Calculated properties

Experiment gives bulk Bi2Te3 (R-3m) a smallest direct gap of 0.18 eV.
Q: What does HSE06@PBE give for an atomically thin sheet of rhombohedral Bi2Te3 in #166 (1-layer)?
A: The calculated smallest direct gap is 1.844 eV.